{"compound": "normal spinel MgAl2O4", "system": "interstitial Cl", "method": "r²SCAN", "remark": "the spin is unsure; a lower state may be missing; the guest may have taken a host atom's site", "unpaired electrons (charge 0)": 1, "unpaired electrons (charge -1)": 0.0, "local moment on the Cl atom (charge 0, in its PAW sphere) [μB]": 0.00}
{"compound": "the reaction CNC(CH3)NC* → CH3CNC* + CN* on Ru(10-15)", "method": "RPBE//rev-vdW-DF2", "remark": "not checked against measurements", "reaction energy (each species adsorbed separately) [eV]": -0.67}
{"compound": "interstitial H in amorphous In-Ga-O with an In/Ga atomic ratio of 2/1", "system": "Δμ = 0 relative to ½H2, EF = CBM, sample 4 with 180 atoms", "method": "r²SCAN", "remark": "a learned potential made the glass; not checked against measurements; the trap may ionise in a larger cell; includes a lasting rearrangement of the glass", "formation energy at the most stable site (charge -1, as a hydroxyl beside two trapped electrons) [eV]": 0.51}
{"compound": "gaseous Ti(SiH3)Cl3", "system": "name: trichloro(silyl)titanium", "method": "ωB97M-V without VV10//ωB97X-D3(BJ)", "remark": "not checked against measurements", "mean static electronic polarizability [Å³]": 16.6}
{"compound": "clean W(110) surface", "system": "TaCl5 adsorbed on a full inhibitor layer of butanethiol (bound by BuSH → C4H9* + S* + ½ H2; 2.7 per nm²), 1.48 nm² periodic slab model", "method": "rev-vdW-DF2//r2SCAN+rVV10", "remark": "not checked against measurements; it binds more strongly between the inhibitors", "molecular adsorption energy (negative if bound) [eV]": -0.76}
{"compound": "hexagonal ZrB2", "space_group": "P6/mmm", "system": "AlB2-type crystal, [2-1-10] shear loading on (0001), cell otherwise free to relax", "method": "r²SCAN", "lowest phonon frequency (over a small supercell's wavevectors without the translations, negative if imaginary, at 14% shear strain) [THz]": 4.05, "lowest phonon frequency (over a small supercell's wavevectors without the translations, negative if imaginary, at 21% shear strain) [THz]": 2.21}
{"compound": "clean Si(001)-(2×1) with one Sn atom in the nearest equivalent top-layer site not bonded to the reaction site", "system": "reaction SiH4(g) → SiH3* + H* (dissociative adsorption) at the two atoms of one dimer (bare Si and bare Si), 2.36 nm² simulation cell", "method": "transition-state theory on RPBE//r2SCAN+rVV10", "remark": "r2SCAN+rVV10 missed its lab check on barriers", "log10 of the rate of crossing the barrier in s⁻¹ (from the gas at 1 Torr, per free site, 400 °C)": -0.2, "log10 of the rate of crossing the barrier in s⁻¹ (from the gas at 1 Torr, per free site, 600 °C)": 0.5, "log10 of the rate of crossing the barrier in s⁻¹ (from the gas at 1 Torr, per free site, 800 °C)": 1.1, "log10 of the rate of crossing the barrier in s⁻¹ (from the gas at 1 Torr, per free site, 1000 °C)": 1.4}
{"compound": "model SiOCH: methylated a-SiO2, 2.8 Si-CH3 nm⁻², 1.4 OH nm⁻²", "system": "isopropoxodimethylaluminium adsorbed, 1.45 nm² supercell, gas pressure 10 Pa", "method": "transition-state theory on ωB97M-V//r2SCAN+rVV10", "remark": "not checked against measurements; one patch of a glass that a learned potential made; the slab may have a lower form", "log10 of the equilibrium fractional coverage by the intact molecule, ignoring reactions (250 °C)": -4.0}
{"compound": "single Al impurity atom in glassy SiO2 with 1 OH group to 6 Si", "system": "q = +2, midgap Fermi level, mean over the most stable site in each supercell", "method": "PBEsol on r2SCAN geometries", "remark": "not checked against measurements; the glass is a bond-switching model", "solution energy (against bulk Al) [eV]": 2.08, "solution energy (against a free Al atom) [eV]": -1.73}
{"compound": "natively oxidized Cu (modeled by Cu2O(100), 5.6 μ-OH/nm²) vs amorphous SiO2 (4.1 OH/nm²)", "system": "initial uptake of Hf(NO3)4 with no inhibitor, precursor partial pressure 10 Pa", "method": "transition-state theory on r2SCAN+rVV10 (no better than guessing on published processes)", "remark": "this method missed its lab check on sticking probabilities; first steps on ideal surfaces, not a film's selectivity; one patch of a glass that a learned potential made; the slab has a lower form; this approach missed its lab check on selectivity", "log10 of the uptake rate on oxidised Cu over that on SiO2 (250 °C)": 2.6, "log10 of the uptake rate on oxidised Cu over that on SiO2 (350 °C)": 3.2}
{"compound": "reactant complex of the gas-phase reaction Al(CH3CH(CH3)O)(CH3)2 + Si(OCH3)(OSiH3)3 → Al(OSi(OSiH3)3)(CH3)2 + CH3CH(CH3)OCH3", "system": "singlet; second reactant: a molecular model of a methoxy group; surface modeled: silica", "method": "PW6B95-D3(BJ)//ωB97X-D3(BJ)", "remark": "not checked against measurements", "enthalpy at 298 K relative to the separated reactants [kJ/mol]": -109.2}
{"compound": "H2O2 on Cl-terminated Si0.5Ge0.5(100)-(2×1), with one Cl per dimer atom", "system": "molecular adsorbate, areal density 0.82 nm⁻²", "method": "r2SCAN+rVV10", "remark": "one random arrangement of the alloy; at best metastable, as a reacted form is lower in r2SCAN+rVV10", "net Bader charge on the adsorbate [e]": -0.06, "vacuum level shift on adsorption [eV]": -0.21}
{"compound": "elimination of a neutral Ga atom from gaseous Ga(SiH3)⁻ to form SiH3⁻", "method": "ωB97M-V//ωB97X-D3(BJ)", "remark": "not checked against measurements", "dissociation energy at 0 K [eV]": 1.40}
{"compound": "clean Si(001)-2×1, with its top layer of Sb", "system": "reaction Al (adatom) + Sb (top layer) → Al (top layer) + Sb (adatom) (incorporation of an adatom), computational cell spanning 2.36 nm^2", "method": "HSE06-D3(BJ)//r2SCAN+rVV10", "remark": "its k-points omit Γ, so the gap may be too wide", "calculated gap of the thin slab with its surface states (with Al as an adatom) [eV]": 0.93, "highest occupied level of the slab (with Al as an adatom, relative to vacuum) [eV]": -4.81, "lowest unoccupied level of the slab (with Al as an adatom, relative to vacuum) [eV]": -3.89, "calculated gap of the thin slab with its surface states (with Al in the top layer, and the Sb atom that it displaced as an adatom nearby) [eV]": 1.25, "highest occupied level of the slab (with Al in the top layer, and the Sb atom that it displaced as an adatom nearby, relative to vacuum) [eV]": -5.53, "lowest unoccupied level of the slab (with Al in the top layer, and the Sb atom that it displaced as an adatom nearby, relative to vacuum) [eV]": -4.28}
{"compound": "Cu adatom on a free-standing 1H-MoS2 monolayer with a single top-side S vacancy, biaxially stretched by 6%", "system": "transition-state structure for through-plane migration across the sheet", "method": "r2SCAN+rVV10", "deformation energy of the sheet [eV]": 1.58}
{"compound": "monoclinic P21/c Hf0.5Zr0.5O2 doped with 6.25% Ge on the cation sites", "system": "epitaxial constraint: polar phase (111), biaxial strain 0%, orientation of lowest energy for this phase, 1 SQS, Hf15Zr15Ge2O64", "method": "r2SCAN+rVV10", "remark": "the monoclinic phase is strongly distorted", "density [g/cm³]": 7.738, "effective polar phonon frequency [cm-1]": 273}
{"compound": "product complex of the gas-phase protolysis Ir(acac)(CO)2 + H2O2 → Ir(OOH)(CO)2 + Hacac", "system": "singlet; Hacac: acetylacetone (enol), acac: acetylacetonate", "method": "ωB97X-D3(BJ)", "entropy at 298 K and 1 bar relative to the separated reactants [J/(mol K)]": -145.8, "total Hirshfeld charge on the first reactant's atoms [e]": 0.15}
{"compound": "clean Ir(111) surface", "system": "surface Ir atom (bonded to 9 Ir, and to C of the adsorbate; 0.1 Å above the adsorbate-free surface's top heavy atom) beside reacted Ru(EtCp)2 (split into C14H17Ru (on Ir) and H (on Ir)), adsorbed at an areal density of 0.98/nm²", "method": "RPBE ΔSCF on r2SCAN+rVV10 geometries", "remark": "its lab check passed, but had no case like this; other products may be lower", "core-level Ir 4f7/2 binding energy (from the Fermi level, calibrated to one measured line) [eV]": 60.61, "core-level Ir 4f7/2 binding-energy shift (relative to the substrate's own line) [eV]": -0.20}
{"compound": "amorphous InGaZnO4 (cooled at 3 K/ps)", "system": "In atom (bonded to 5 O at 2.05 to 2.35 Å), defect-free, quenched sample 5", "method": "HSE06 on r2SCAN geometries", "remark": "such values missed their lab check, which had only other elements; a learned potential made the glass", "quadrupole coupling C_Q of ¹¹⁵In [MHz]": -315}
{"compound": "B2 adsorbate on the silicon-terminated (112) face of tetragonal-phase MoSi2", "method": "rev-vdW-DF2", "shortest bond from adsorbate B to surface Si [Å]": 1.92, "shortest bond from adsorbate B to surface Mo [Å]": 2.34, "B-B bond length within the adsorbate [Å]": 1.58}
{"compound": "normal O site near the interface of an amorphous SiO2 film on amorphous InGaZnO4 (model 2)", "system": "3.4 Å into the amorphous InGaZnO4 from interface 2, total charge +1, reaction: O-H → H on another O, sought towards the channel's middle", "method": "HISS", "remark": "one path at one site in one model; an end point may not be fully relaxed; the products have a lower arrangement; not checked against measurements", "reverse barrier [eV]": 1.12, "reaction energy (final less initial state) [eV]": -0.56}
{"compound": "SiH3Cl on clean Cu(111)", "system": "molecular adsorbate, areal density 1.14 nm⁻²", "method": "r2SCAN+rVV10", "remark": "at best metastable, as a reacted form is lower in r2SCAN+rVV10", "shortest bond from adsorbate Si to surface Cu [Å]": 2.31, "shortest bond from adsorbate H to surface Cu [Å]": 1.61, "largest change in Si-H bond length on adsorption [Å]": 0.220, "largest change in Si-Cl bond length on adsorption [Å]": 0.054}
{"compound": "an adlayer of Cp on Si-terminated TaSi2(10-12)", "system": "1.53 nm² cell", "method": "rev-vdW-DF2", "work function (2.6 per nm²) [eV]": 4.10, "mean Bader charge per adsorbate (2.6 per nm²) [e]": -0.65, "work function (3.3 per nm²) [eV]": 3.96, "mean Bader charge per adsorbate (3.3 per nm²) [e]": -0.66, "work function (3.9 per nm²) [eV]": 4.16, "mean Bader charge per adsorbate (3.9 per nm²) [e]": -0.76}
{"compound": "gas-phase reaction GeI4 + H2S → GeI3(SH) + HI", "method": "ωB97M(2)//PBE0-D3(BJ)", "remark": "not checked against measurements", "reaction enthalpy at 298 K [kJ/mol]": 32.6}